Computed values

BBrO [I4/m] was studied in DFT (r2SCAN), where its magnetic moment per atom equals 0.00 μB per atom.

PbHgIn2Se4 [I422] was studied in HSEsol, where its magnetic moment per atom equals 0.00 μB per atom.

Within r2SCAN+rVV10, AuBiCs2 [Cmme] is found to have a magnetic moment per atom of 0.00 μB per atom.

trirutile-type nickel antimonate was studied in r2SCAN+rVV10, where its magnetic moment per atom equals 0.22 μB per atom.

BiCoO6Sr2 [P-1] was studied in DFT (r2SCAN), where its magnetic moment per atom equals 0.00 μB per atom.

RbS2Sc [R-3m] was studied in DFT (r2SCAN), where its magnetic moment per atom equals 0.00 μB per atom.

Within DFT (PBE), B2Mo4NiSi [I4/mcm] is found to have a magnetic moment per atom of 0.00 μB per atom.

Ti2HgN [P63/mmc] was studied in DFT (r2SCAN), where its magnetic moment per atom equals 0.00 μB per atom.

BBeEuF7 [R3m] was studied in DFT (r2SCAN) (remark: the magnetic order is undecided), where its magnetic moment per atom equals 0.70 μB per atom.

AlNi5Si2 [Pbam] was studied in DFT (PBE), where its magnetic moment per atom equals 0.00 μB per atom.

Cs2Fe4O9 [P-3m1] was studied in r2SCAN+U, where its magnetic moment per atom equals 0.00 μB per atom.

Within DFT (r2SCAN), AlBaH3 [P21/m] is found to have a magnetic moment per atom of 0.00 μB per atom.

WB6 [Pnnm] was studied in DFT (PBE), where its magnetic moment per atom equals 0.00 μB per atom.

Within DFT (r2SCAN), MoPRh [Pnma] is found to have a magnetic moment per atom of 0.00 μB per atom.

Within DFT (r2SCAN), L12 CuNi3 is found to have a magnetic moment per atom of 0.43 μB per atom.

Within DFT (r2SCAN), GePtSc [P-6m2] is found to have a magnetic moment per atom of 0.00 μB per atom.